Ba3Pd2Bi2S in Cmcm, #63
functional: r2SCAN, from the Fermi surface
average plasma frequency: 2.16 eV

LiBi in Pnma, #62
functional: r2SCAN+rVV10, from the Fermi surface
average plasma frequency: 5.45 eV

CaIr2Si2 in I4/mmm, #139
functional: r2SCAN, from the Fermi surface
average plasma frequency: 4.56 eV

RbGa7 in R-3m, #166
functional: r2SCAN+rVV10, from the Fermi surface
average plasma frequency: 2.48 eV

PdSbAs in P2_13, #198
functional: r2SCAN, from the Fermi surface
average plasma frequency: 2.51 eV

La2RuCuI in R3m, #160
functional: r2SCAN, from the Fermi surface
average plasma frequency: 1.98 eV

La2Ni12P5 in P2_1/m, #11
functional: r2SCAN, from the Fermi surface
average plasma frequency: 1.85 eV

La2SiCl2 in C2/m
functional: r2SCAN+rVV10, from the Fermi surface
average plasma frequency: 2.03 eV